CuInS2 (010) (No. 33) (11.6 Å film) was studied in OFR2 (remark: doubtful: it includes the strain energy of another functional's geometry), where its specific surface energy equals 0.49 J m-2.
Within PBEsol, RuRh2NiAl4 (110) (No. 99) (6.3 Å film) is found to have a specific surface energy of 2.17 J m-2.
L12 Ni3Ge (311) (4.3 Å film) was studied in HSE06 (remark: doubtful: it includes the strain energy of another functional's geometry), where its specific surface energy equals 2.00 J m-2.
Pt4Ni5 (110) (No. 12) (10.0 Å film) was studied in EAM (force field), where its specific surface energy equals 2.80 J m-2.
Within optPBE-vdW, PdAuAgIn (100) (No. 119) (10.4 Å film) (remark: doubtful: it includes the strain energy of another functional's geometry) is found to have a specific surface energy of 0.93 J m-2.
Ta2WMo6 (110) (No. 12) (8.4 Å film) was studied in EAM (force field), where its specific surface energy equals 2.52 J m-2.
Within HSE06, Sr4Sb2N (100) (No. 139) (10.0 Å film) (remark: doubtful: it includes the strain energy of another functional's geometry) is found to have a specific surface energy of 0.63 J m-2.
IrAsTe (100) (No. 31) (5.9 Å film) was studied in PET-OMat-S+D3(BJ) (machine-learned potential), where its specific surface energy equals 1.65 J m-2.
RuSeTe (001) (No. 198) (12.3 Å film) was studied in MS0 (remark: doubtful: it includes the strain energy of another functional's geometry), where its specific surface energy equals 0.98 J m-2.
Within r2SCAN, RuPt (11-20) (No. 187) (8.2 Å film) is found to have a specific surface energy of 2.45 J m-2.
Zr4NiBi2 (101) (No. 140) (11.5 Å film) was studied in r2SCAN, where its specific surface energy equals 1.42 J m-2.
Mn2Fe4Ni (10-11) (No. 166) (10.5 Å film) was studied in PBEsol (remark: doubtful), where its specific surface energy equals 3.17 J m-2.
The (100) surface of InAu3Sn (Pmmn) (5.5 Å film) was studied in BLYP (remark: doubtful: it includes the strain energy of another functional's geometry), where its specific surface energy equals 0.38 J m-2.
The (110) surface of Ti2MoNi (P4/mmm) (8.7 Å film) was studied in EAM (force field), where its specific surface energy equals 1.70 J m-2.
Within r2SCAN, Zr3Fe (100) (No. 63) (4.9 Å film) is found to have a specific surface energy of 1.66 J m-2.
CaO2 (001) (No. 71) (6.8 Å film) was studied in r2SCAN, where its specific surface energy equals 0.85 J m-2.
rock-salt SrS (110) (No. 225) (6.3 Å film) was studied in rVV10 (remark: doubtful: it includes the strain energy of another functional's geometry), where its specific surface energy equals 1.07 J m-2.
Within PBEsol, the (001) surface of Ag4Cu3 (I4/mmm) (12.6 Å film) is found to have a specific surface energy of 1.12 J m-2.
Within PET-OMAD-S (machine-learned potential), LaRhPdP2 (100) (No. 129) (8.4 Å film) is found to have a specific surface energy of 1.07 J m-2.
The (11-20) surface of AuInSb (P3m1) (6.1 Å film) was studied in SOGGA (remark: doubtful: it includes the strain energy of another functional's geometry), where its specific surface energy equals 0.68 J m-2.
The (11-20) surface of Ni2CuIn2 (P3m1) (6.3 Å film) was studied in r2SCAN, where its specific surface energy equals 1.19 J m-2.
Ir3Si (101) (No. 140) (8.7 Å film) was studied in r2SCAN+SOC (remark: doubtful: it includes the strain energy of another functional's geometry), where its specific surface energy equals 2.39 J m-2.
Within r2SCAN, the (100) surface of Rh2ZnIn2 (P4/mbm) (6.5 Å film) is found to have a specific surface energy of 1.78 J m-2.
The (101) surface of ThCr2Si2-type LaCo2P2 (I4/mmm) (7.1 Å film) was studied in PBEsol, where its specific surface energy equals 1.49 J m-2.
FeRh5Ga4 (110) (No. 123) (8.4 Å film) was studied in r2SCAN+rVV10, where its specific surface energy equals 1.86 J m-2.
Within PBEsol, the (010) surface of Sc3Ta2NbC6 (C2/m) (14.3 Å film) is found to have a specific surface energy of 3.38 J m-2.
NbRhPt3 (001) (No. 63) (3.9 Å film) was studied in r2SCAN+SOC (remark: doubtful: it includes the strain energy of another functional's geometry), where its specific surface energy equals 2.40 J m-2.
Within r2SCAN, Cu7Al (11-20) (No. 166) (3.9 Å film) is found to have a specific surface energy of 1.68 J m-2.
Within vdW-DF3-opt2, Ca2W2N5 (001) (No. 12) (22.8 Å film) (remark: doubtful: it includes the strain energy of another functional's geometry) is found to have a specific surface energy of 0.88 J m-2.
VMo6 (0001) (No. 166) (6.3 Å film) was studied in r2SCAN, where its specific surface energy equals 3.30 J m-2.
Within EAM (force field), the (110) surface of TaW2Mo4 (I4mm) (4.5 Å film) is found to have a specific surface energy of 2.24 J m-2.
Co2PtNi3Al6 (100) (No. 10) (18.3 Å film) was studied in AM05 (remark: doubtful: it includes the strain energy of another functional's geometry), where its specific surface energy equals 2.13 J m-2.